{"formula": "clean Mo(110) surface", "case": "reaction Hf(NMe2)4 → C8H23HfN4* + H* (by C-H scission; Hf(NMe2)4 = tetrakis(dimethylamido)hafnium) at a full inhibitor layer of acetylacetone (enol) (bound by Hacac → C5H7O2* + ½ H2; 3.3 per nm²), 1.54 nm² cell", "xc": "r²SCAN+rVV10", "reacting C-H distance at the transition state [Å]": 1.83, "reacting H-Mo distance at the transition state [Å]": 1.98, "reacting C-Mo distance at the transition state [Å]": 3.35}
{"formula": "amorphous InGaZnO4", "case": "O atom (neighbours Ga at 1.82 Å (which has 4 O), Zn at 1.92 Å (3 O), Zn at 2.11 Å (6 O), Zn at 2.14 Å (5 O); 5.15 Å from the defect) at an O vacancy holding one H (charge 0; as H on metal; the missing O was bonded to 3 In and 1 Ga; nearest metals Ga at 1.7 Å, In at 2.0 Å, In at 2.3 Å, In at 2.5 Å and Ga at 3.4 Å)", "xc": "r²SCAN", "remark": "not checked against measurements; a learned potential made the glass; this form is never the stable one in HSE06", "isotropic ¹⁷O hyperfine coupling [MHz]": -45.5, "principal ¹⁷O hyperfine value (smallest in size) [MHz]": -34.3, "principal ¹⁷O hyperfine value (middle in size) [MHz]": -34.4, "principal ¹⁷O hyperfine value (largest in size) [MHz]": -67.8}
{"formula": "reaction CO* → C* + O* on Si-terminated tetragonal WSi2(112)", "xc": "r²SCAN+rVV10//rev-vdW-DF2", "remark": "the same calculation in rev-vdW-DF2 missed its lab check; the surface itself rearranges", "activation barrier from the adsorbed reactant [eV]": 0.74, "energy of the transition state relative to the gas-phase reactant [eV]": -0.08}
{"formula": "self-trapped holes (a peroxide at charge +2) in amorphous In-Ga-Zn oxide (In:Ga:Zn = 1:2:1)", "case": "on atoms within a few Å of an O site at the top of the valence band, originally bonded to Ga at 1.78 Å, Zn at 1.96 Å, In at 2.02 Å", "xc": "r²SCAN", "remark": "a learned potential made the glass; not checked against measurements, and a related check on crystals missed; a single hole may be bound too weakly; one site in one model", "transition level below conduction band (+1/0) [eV]": 1.57, "transition level above valence band (+1/0) [eV]": 0.06}
{"formula": "B4C", "sg": "Cm", "case": "Al_i defect", "xc": "G₀W₀@r²SCAN + r²SCAN relaxation energies", "remark": "a lower state may be missing; the host's gap may be too narrow; not converged with the cell's size; not checked against measurements", "transition level above valence band (+1/-1) [eV]": 2.66, "transition level above valence band (-1/-2) [eV]": 3.43}
{"formula": "tin-alloyed rutile TiO2 containing 1 Sn in place of Ti per 8 formula units", "case": "(001) film at -2% biaxial strain, space group Immm, the ideal rutile cell's axes a ≤ b, single domain at 0 K and fixed strain", "xc": "r²SCAN+rVV10 with PBEsol's Born charges and ε∞", "remark": "this method missed its lab check; functionals give different space groups; undoped rutile TiO2 comes out much too soft", "permittivity between fields of ±1 MV/cm (normal to the film)": 166, "polarization induced by 1 MV/cm (normal to the film) [μC/cm²]": 14.58, "energy density stored at 1 MV/cm (normal to the film) [J/cm³]": 6.45}
{"formula": "α-ThSi2-type SrSi2", "case": "r2SCAN structure", "xc": "HSE06", "ballistic conductance per area (across the (001) plane) [×10¹⁵ S/m²]": 0.214, "ballistic conductance per area (across the (100) plane) [×10¹⁵ S/m²]": 0.316, "ballistic conductance per area (across the (110) plane) [×10¹⁵ S/m²]": 0.351, "ballistic conductance per area (across the (101) plane) [×10¹⁵ S/m²]": 0.310, "ballistic conductance per area (across the (111) plane) [×10¹⁵ S/m²]": 0.347}
{"formula": "amorphous In-Ga-Zn oxide (In:Ga:Zn = 3:2:1)", "case": "O atom (bonded to 2 In, 1 Ga and 1 Zn; 3.96 Å from the defect) at interstitial H (charge -1; as H on metal; nearest metals In at 1.9 Å, In at 1.9 Å, Zn at 2.7 Å, In at 3.2 Å and In at 3.3 Å)", "xc": "HSE06 on r²SCAN geometries", "remark": "such values missed their lab check; a learned potential made the glass; usually not the lowest form at this charge; the sign means little, as η is near 1", "quadrupole coupling C_Q of ¹⁷O [MHz]": 2.28}